Calculated properties

- magnesium aluminum tin oxide MgAl2SnO6 in R3, No. 146: r2SCAN modulus of elasticity in shear 120 GPa, elastic modulus 303 GPa
- K-Co-Ga compound KCo4Ga6 in Cmmm, No. 65: r2SCAN bulk modulus K 52 GPa
- Ba3P2S7 in P63, No. 173: r²SCAN+rVV10 modulus of elasticity in shear 9 GPa, elastic modulus 24 GPa
- SnMg2GeAs4 in I-42m, No. 121: HSE06+D3 volume 25 Å³/atom
- ruthenium boride RuB in P-6m2, No. 187: r2SCAN modulus of elasticity in shear 193 GPa, elastic modulus 483 GPa
- GeSi4As in I41/a: r²SCAN+D4 modulus of elasticity in shear 57 GPa, elastic modulus 137 GPa
- palladium rhodium oxide PdRhO4 in P2/m, No. 10: r2SCAN (remark: the magnetic order is undecided) largest atom-resolved magnetic moment 0.42 Bohr magnetons, μ_0M_s 0.18 T, absolute spin polarisation at the Fermi level 66 %, energy of the lowest non-ferromagnetic order relative to the ferromagnetic state 1 meV per magnetic atom
- NbTaHf10Si20As4 in P-1, No. 2: r2SCAN decomposition energy (negative if stable) 25 meV atom⁻¹
- ScBO3 in Cmcm, No. 63: a search for hops corrected in HSE06 (with a learned potential, which alone relaxed some or all structures) copper interstitial migration energy along the most favorable pathway (HSE06) 1.63 eV
- hafnium indium boride Hf3In2B4 in P-6m2, No. 187: r2SCAN density ρ 10.47 g/cm^3, decomposition energy (negative if stable) 51 meV atom⁻¹, atomisation energy per atom 6.16 eV/atom, DOS at the Fermi level 0.40 per eV per atom
- NbO2Br in Pnma, No. 62: r²SCAN+rVV10 volume 17 Å³/atom
- magnesium hafnium tin iodide Mg2HfSn3I14 in P1, No. 1: HSE06 volume 45 Å³/atom
- EuSbO4 in P21/c, No. 14: HSE06 calculated band gap 3.5 eV
- Ac3GeS2 in Pmma, No. 51: r2SCAN density ρ 7.35 g/cm^3, decomposition energy (negative if stable) 25 meV atom⁻¹, atomisation energy per atom 5.28 eV/atom, DOS at the Fermi level 0.30 per eV per atom
- EuCo2B2 in I4/mmm: r2SCAN density ρ 7.55 g/cm^3, decomposition energy (negative if stable) -41 meV atom⁻¹, atomisation energy per atom 5.17 eV/atom, DOS at the Fermi level 0.41 per eV per atom
- CaAl2S4 in Fddd: r²SCAN+U ΔSCF, scaled to measurement energy of the first 4f→5d absorption band of Ce³⁺ 3.00 eV, Ce³⁺ 5d–4f emission energy 2.91 eV